We ran hybrid DFT (HSE06) on GeSc2Te4 (space group R-3m, no. 166) and found that its calculated band gap is 1.2 eV.
When CuYSe2 (space group P3m1) is calculated with HISS+SOC, the calculated band gap is 1.7 eV.